Calculated properties

Compound, Symmetry, Case, Method, Computed bandgap [eV], measured
WSTe, Cm, -, HSE06, 1.33, -
Mg₂Zn₃O₅, Cm, -1% equibiaxial strain in (001), SCAN, 2.02, "Zn0.6Mg0.4O (alloy, wurtzite, P63mc): optical gap 4.35 eV (film, 298 K, direct-gap plot, excitonic edge, barrier layer, optical transmittance)"
HfSiC₂, P3m1, -, HSE06@PBE, 1.87, -
InGaO₃, C2/m, -, r²SCAN, 2.09, "band gap 3.3 eV (β-Ga2O3 type, approximate)"
Bi₄S₃Se₃, -, isolated sheet, PBE0@PBE, 2.12, -
Si5C3Ge2, Imm2, +3% biaxial strain in the (001) plane, SCAN, 0.00, -
GaAl5P3As3, P3m1, +2% biaxial strain in the (0001) plane, r²SCAN, 1.65, -
Ge₂S₃Se, -, "isolated sheet, lattice parameters set to Sn₂S₃Se values", HSE06, 1.25, -
YAlO₃ (yttrium orthoaluminate), R-3c, -, PBEsol, 5.04, -
CdZnTe2, R3m, -1.5% biaxial strain in the (0001) plane, HSE06@PBE, 1.71, -
AuIn, P4/mmm, -, PBEsol+D3(BJ), 0.00, "AuIn (phase not stated): band gap 0 eV (a metal, no gap)"
Al₈As₇Sb, Pm, "ε_[010] = +2.4%, uniaxial", PBEsol, 1.14, -
MgZnSSe, R3m, -, HSE06@PBE, 2.80, -
Sn₃N₄ (tin nitride), P31c, -, revPBE+D3(BJ), 0.59, "Sn3N4 (γ, spinel, Fd-3m): band gap 1.55 eV"
TiSnTaS₆, -, isolated sheet, optB88-vdW, 0.00, -
Ti₂TaVSi₄, Pmmm, "+1.5% strain along the [010] axis, no transverse cell relaxation", MS2, 0.00, -